{"compound": "a free-standing (10-10) film of 6 cation layers cut from wurtzite (P63mc) ZnO", "system": "2×1 cell, bare, doped with 1 Mg for Zn per 34 Å² cell, dopants in the middle layers", "method": "r2SCAN+rVV10", "remark": "not checked against measurements; the k-mesh can miss a band edge", "ionisation energy (mean of both faces) [eV]": 5.92, "electron affinity (mean of both faces) [eV]": 4.75, "theoretical band gap (counting any surface states) [eV]": 1.17}
{"compound": "clean Pt(111)", "system": "ordered monolayer of the sulfonic acid C18H38O3S (R-SO3H → RSO3* + ½ H2, R = octadecyl), areal density 5 nm⁻², 1-molecule supercell", "method": "BEEF-vdW on rev-vdW-DF2 geometries", "remark": "this kind of calculation missed its lab check; such changes were mostly too negative; includes a rearrangement of the surface", "change in work function on coating [eV]": -2.21}
{"compound": "Si", "system": "complex of substitutional selenium and the hydrogen interstitial, charge 0, spin 1/2, about C3v symmetry, nucleus: Si with 3 Si at 2.34 to 2.35 Å and 1 Se at 2.45 Å, with the most spin, mean of 3 alike", "method": "HSE06", "remark": "the cell is far too small for this state; the isotropic part lacks core polarization", "principal ²⁹Si hyperfine value (smallest in size) [MHz]": -14.7, "principal ²⁹Si hyperfine value (middle in size) [MHz]": -14.8, "principal ²⁹Si hyperfine value (largest in size) [MHz]": -38.9}
{"compound": "NbSi2", "space_group": "P6222", "system": "oxygen trapped by the silicon vacancy, 1 Si in the O coordination shell, counting Si vacancy formation relative to pure Si, O supplied by H2O with loss of H2", "method": "PBEsol on rescaled r2SCAN geometries", "remark": "not checked against measurements", "solution energy (without zero-point energy) [eV]": 3.35, "solution energy (with zero-point energy from r2SCAN) [eV]": 3.13}
{"compound": "homogeneous gas-phase protolytic reaction between WOFI3 and HI producing WOI4 and HF", "method": "transition-state theory with Eckart tunneling on PW6B95-D3(BJ)//ωB97X-D3(BJ)", "remark": "the same calculation in ωB97M-V missed its lab check on rates", "log10 of the rate constant in cm³ molecule⁻¹ s⁻¹ (100 °C, high-pressure limit)": -20.3, "log10 of the rate constant in cm³ molecule⁻¹ s⁻¹ (200 °C, high-pressure limit)": -19.0, "log10 of the rate constant in cm³ molecule⁻¹ s⁻¹ (300 °C, high-pressure limit)": -18.2, "log10 of the rate constant in cm³ molecule⁻¹ s⁻¹ (400 °C, high-pressure limit)": -17.6}
{"compound": "hydroxylated wurtzite ZnO(0001), with 5.6 bridging OH per nm²", "system": "C atom (bonded to 3 H and C; one of 2 alike) of intact adsorbed iPrOH, coverage 0.92 per nm²", "method": "HSE06 ΔSCF on r2SCAN+rVV10 geometries", "remark": "not checked against measurements; the slab has an unscreened polarization field; at best metastable, as a reacted form is lower; a bond of the surface opens", "core-level C 1s binding-energy shift (relative to C bonded to 3 H and C in gaseous iPrOH, a mean over 2 such atoms) [eV]": -1.79}
{"compound": "encounter complex of CoCl2 and CH3CH2I en route to the oxidative-addition product Co(C2H5)Cl2I in the gas phase", "system": "spin multiplicity 4", "method": "ωB97X-D3(BJ)", "C-I distance (bond that the reaction breaks) [Å]": 2.14, "C-I Mayer bond order (bond that the reaction breaks)": 1.00, "Co-C distance (bond that the reaction forms) [Å]": 3.69, "Co-C Mayer bond order (bond that the reaction forms)": 0.00, "Co-I distance (bond that the reaction forms) [Å]": 2.67, "Co-I Mayer bond order (bond that the reaction forms)": 0.52}
{"compound": "pristine (-111) facet of m-HfO2", "system": "C atom (bonded to H, O and 2 C) of intact adsorbed AlMe2(OiPr), coverage = 0.76/nm2", "method": "PBEsol ΔSCF on r2SCAN+rVV10 geometries", "remark": "its lab check passed, but had no case like this", "core-level C 1s binding energy (from the vacuum level of the adsorbate-free surface, calibrated to one measured line) [eV]": 291.81}
{"compound": "PbZrO3", "space_group": "Pbam", "system": "nitrogen substituting for oxygen, on the 4f site coordinated by 2 Zr at 2.05 Å on average", "method": "DD-RSH-CAM", "remark": "this charge state isn't settled", "distance from the N atom to its nearest neighbour, O (charge +5) [Å]": 1.24, "displacement of the N atom from the lattice site (charge +5) [Å]": 1.61, "distance from the N atom to its nearest neighbour, O (charge +2) [Å]": 1.34, "displacement of the N atom from the lattice site (charge +2) [Å]": 0.68, "distance from the N atom to its nearest neighbour, Zr (charge -1) [Å]": 2.07, "displacement of the N atom from the lattice site (charge -1) [Å]": 0.24}
{"compound": "m-ZrO2", "system": "complex of germanium substituting for zirconium and silicon substituting for zirconium, charge 0, atom: Si with 4 O at 1.65 to 1.71 Å, part of the defect", "method": "r2SCAN ΔSCF", "remark": "such values missed their lab check; the frozen core may make Si's shifts 10 to 20% too large", "core-level Si 2p binding-energy shift (relative to Si on Zr's site at charge 0) [eV]": -0.19, "initial-state part of the Si 2p shift (relative to Si on Zr's site at charge 0) [eV]": -0.22, "final-state (screening) part of the Si 2p shift (relative to Si on Zr's site at charge 0) [eV]": 0.03}
{"compound": "an O vacancy near the interface of Al2SiO5 on GaN(0001)", "system": "2.6 Å into the amorphous Al2SiO5 from interface 1, the Ga face, (0001), of GaN against Al2SiO5, at a site bonded to 2 Si", "method": "r2SCAN", "remark": "one site in one model; a nearby site is lower; a lower state of another sort isn't counted; includes a wider rearrangement of the stack; not converged with the cell's size; a lower structure may be missing; the same calculation in HSE06 missed its lab check", "effective correlation energy U (charge +1) [eV]": -0.35}
{"compound": "anatase TiO2", "space_group": "I41/amd", "system": "nickel substituting for titanium, charge +2, spin 1, about C2 symmetry, nucleus: Ti with 6 O at 1.81 to 2.16 Å, 2.16 Å from the atom with the most spin, mean of 2 alike", "method": "HSE06", "remark": "not checked against measurements; a lower, rearranged state exists", "quadrupole coupling eQVzz/h of ⁴⁷Ti [MHz]": 31.4, "field-gradient asymmetry η": 0.10}
{"compound": "Y2O3(111) (bixbyite, clean surface)", "system": "O atom (in CHO2; bonded to C, and to 2 Y of the surface) of reacted HCOOH (split into CHO2 (on Y) and H (on O)), coverage = 0.52/nm2", "method": "HSE06 ΔSCF on r2SCAN+rVV10 geometries", "remark": "its lab check passed, but had no case like this; other products may be lower", "core-level O 1s binding energy (from the vacuum level of the adsorbate-free surface, calibrated to one measured line) [eV]": 537.04, "core-level O 1s binding-energy shift (relative to the substrate's own line) [eV]": 3.29}
{"compound": "H* on Al/Rh-terminated RhAl(110) with 5.9 AlCl* per nm²", "system": "supercell area of 1.01 nm²", "method": "rev-vdW-DF2", "net Bader charge on the adsorbate [e]": -0.31, "work function change on adsorption [eV]": -0.08, "highest harmonic wavenumber of the adsorbate [cm-1]": 1052}
{"compound": "a-Ga2O3", "system": "O atom (bonded to 3 Ga; 2.64 Å from the defect) at an O vacancy (charge 0; the missing O was bonded to 3 Ga; nearest metals Ga at 1.5 Å, Ga at 1.6 Å, Ga at 2.1 Å, Ga at 3.2 Å and Ga at 3.4 Å)", "method": "HSE06 on r2SCAN geometries", "remark": "such values missed their lab check; a learned potential made the glass", "quadrupole coupling C_Q of ¹⁷O [MHz]": 7.22}
{"compound": "reactant complex (RC) of the protolysis Pt(OH)Cl(CO)2(g) + H2O(g) → Pt(OH)2(CO)2(g) + HCl(g)", "system": "singlet state", "method": "r2SCAN-D4//ωB97X-D3(BJ)", "remark": "not checked against measurements", "enthalpy at 298 K relative to the separated reactants [kJ/mol]": -30.0}
{"compound": "(100) face of β-ZrF4", "system": "ligand transfer F* + In(CH3)3 → CH3* + InF(CH3)2, which hands CH3 to a top Zr atom (originally bonded to 6 F), 1.54 nm² supercell", "method": "HSE06-D3(BJ)//r2SCAN+rVV10", "remark": "r2SCAN+rVV10 missed its lab check on barriers; a lower path may exist", "activation barrier (from the adsorbed state) [eV]": 0.38, "transition-state energy (relative to the separated reactants) [eV]": -0.70, "reverse barrier (from the adsorbed products) [eV]": 0.09}
{"compound": "amorphous In-Ga-Zn-O (In:Ga:Zn = 2:1:3)", "system": "O atom (bonded to 1 In and 3 Zn; 3.39 Å from the defect) at an O vacancy (charge +2; the missing O was bonded to 2 In and 2 Zn; nearest metals In at 2.4 Å, In at 2.4 Å, Zn at 2.6 Å, Zn at 3.4 Å and Zn at 3.5 Å)", "method": "HSE06 on r2SCAN geometries", "remark": "such values missed their lab check; a learned potential made the glass", "quadrupole coupling C_Q of ¹⁷O [MHz]": 1.98}
{"compound": "amorphous SnO2", "system": "one H2O molecule, at one cell's lowest site, centred 2.27 Å from the nearest atom of the undisturbed glass, closest contact H to O 1.40 Å", "method": "r2SCAN+rVV10", "remark": "not checked against measurements; a learned potential made the glass; for the intact gas, which may also react with the glass", "solution energy (from the free gas, negative if bound) [eV]": -0.71, "zero-point correction to the solution energy [eV]": 0.11}
{"compound": "entrance-channel complex of the gas-phase InHF2 + BH3 → InH2F + BH2F exchange reaction", "system": "singlet state", "method": "ωB97X-D3(BJ)", "entropy at 298 K and 1 bar relative to the separated reactants [J/(mol K)]": -138.4, "In-B distance (additional bond between the two reactants) [Å]": 2.31, "In-B Mayer bond order (additional bond between the two reactants)": 0.40, "H-B distance (additional bond between the two reactants) [Å]": 1.30, "H-B Mayer bond order (additional bond between the two reactants)": 0.59, "total Hirshfeld charge on the first reactant's atoms [e]": 0.17}
{"compound": "aqueous Si(OH)3-N(CH3)SiH3 + H3PO4 reaction (Si–N cleavage, SiCN cluster model)", "system": "3 additional explicit H₂O, etchant at 1 mol L⁻¹, associative reaction path", "method": "PBE0-D3(BJ)/SMD//B3LYP-D4", "remark": "this method missed its lab check; ωB97M-V's Si-N barriers are far below those from measured etch rates", "Gibbs energy barrier at 25 °C (largest rise from the reactants or any minimum reached first) [kJ/mol]": 31.3, "log10 of the Eyring rate per bond in s⁻¹ (25 °C, 1 mol/L of etchant)": 7.3}
{"compound": "AlP (F-43m) with S on 6.25% of the P sites (1.5×10²¹ cm⁻³)", "system": "periodic array of neutral dopants, at the undoped r2SCAN lattice, no spin-orbit coupling", "method": "LAK on r2SCAN geometries", "remark": "not checked against measurements", "Fermi level above the conduction band edge (undoped host with as many electrons in rigid bands) [eV]": 0.477, "density of states at the Fermi level (undoped host with as many electrons in rigid bands) [per eV per cm³]": 5.8e+21}
{"compound": "polar orthorhombic (Pca21) Hf0.5Zr0.5O2 with Zn on 3.12% of the cation sites and W on 3.12% of the cation sites", "system": "stress-free, one quasi-random Hf15Zr15ZnWO64 cell, uniform polarization reversal with oxygen crossing the cation planes, through Pbcm", "method": "r2SCAN+rVV10", "mean travel of the anions relative to the cations [Å]": 0.704, "effective charge of an anion over its travel [e]": -2.03}
{"compound": "Mg/Hf co-doped rocksalt Al0.75Sc0.25N with 8.33% Mg and 8.33% Hf on the cation sites", "system": "zero pressure, one Al28Sc12Hf4Mg4N48 SQS", "method": "r2SCAN+rVV10", "effective coordination number of Al": 5.8, "mean bond length of Al [Å]": 2.072, "effective coordination number of Sc": 5.9, "mean bond length of Sc [Å]": 2.171, "effective coordination number of Mg": 5.9, "mean bond length of Mg [Å]": 2.181}